We ran r²SCAN+U on Cu5 Li2 O14 Si4 (space group P-1) and found that its integrated molar absorption coefficient of the strongest IR line is 2169 km/mol per formula unit, its volume-normalized sum of all IR mode intensities is 59.74 km/mol per Å³, its ratio of strongest-line to total infrared intensity (I_max/I_tot) is 13 % and its frequency of the highest optical mode at q = 0 neglecting LO–TO splitting is 1015 cm-1.
We ran r²SCAN on double perovskite La2MgMnO6 and found that its integrated molar absorption coefficient of the strongest IR line is 1059 km/mol per formula unit, its volume-normalized sum of all IR mode intensities is 81.35 km/mol per Å³, its ratio of strongest-line to total infrared intensity (I_max/I_tot) is 11 % and its frequency of the highest optical mode at q = 0 neglecting LO–TO splitting is 718 cm-1.
When H3 Li1 Mg1 (space group R3c) is calculated with r²SCAN, the integrated molar absorption coefficient of the strongest IR line is 2188 km/mol per formula unit, the volume-normalized sum of all IR mode intensities is 183.66 km/mol per Å³, the ratio of strongest-line to total infrared intensity (I_max/I_tot) is 25 % and the frequency of the highest optical mode at q = 0 neglecting LO–TO splitting is 1430 cm-1.
When Cu2 Mo1 O5 (space group C2/m) is calculated with r²SCAN+U, the integrated molar absorption coefficient of the strongest IR line is 1209 km/mol per formula unit, the volume-normalized sum of all IR mode intensities is 51.00 km/mol per Å³, the ratio of strongest-line to total infrared intensity (I_max/I_tot) is 22 % and the frequency of the highest optical mode at q = 0 neglecting LO–TO splitting is 948 cm-1.
We ran r²SCAN on Ba4Fe2S4I5 (space group I4/m) and found that its integrated molar absorption coefficient of the strongest IR line is 486 km/mol per formula unit, its volume-normalized sum of all IR mode intensities is 4.09 km/mol per Å³, its ratio of strongest-line to total infrared intensity (I_max/I_tot) is 24 % and its frequency of the highest optical mode at q = 0 neglecting LO–TO splitting is 393 cm-1.
When Li3FeF6 (lithium hexafluoroferrate) (space group R-3) is calculated with r²SCAN, the integrated molar absorption coefficient of the strongest IR line is 639 km/mol per formula unit, the volume-normalized sum of all IR mode intensities is 32.36 km/mol per Å³, the ratio of strongest-line to total infrared intensity (I_max/I_tot) is 19 % and the frequency of the highest optical mode at q = 0 neglecting LO–TO splitting is 559 cm-1.
When ZnInAlS4 (space group I-4) is calculated with r²SCAN+rVV10, the integrated molar absorption coefficient of the strongest IR line is 675 km/mol per formula unit, the volume-normalized sum of all IR mode intensities is 15.81 km/mol per Å³, the ratio of strongest-line to total infrared intensity (I_max/I_tot) is 27 % and the frequency of the highest optical mode at q = 0 neglecting LO–TO splitting is 453 cm-1.
When Ba1 Ca1 Sn1 (space group Pnma) is calculated with r²SCAN+rVV10, the integrated molar absorption coefficient of the strongest IR line is 143 km/mol per formula unit, the volume-normalized sum of all IR mode intensities is 6.79 km/mol per Å³, the ratio of strongest-line to total infrared intensity (I_max/I_tot) is 19 % and the frequency of the highest optical mode at q = 0 neglecting LO–TO splitting is 176 cm-1.
When perovskite thulium cobaltite is calculated with r²SCAN+U, the integrated molar absorption coefficient of the strongest IR line is 569 km/mol per formula unit, the volume-normalized sum of all IR mode intensities is 70.01 km/mol per Å³, the ratio of strongest-line to total infrared intensity (I_max/I_tot) is 16 % and the frequency of the highest optical mode at q = 0 neglecting LO–TO splitting is 686 cm-1.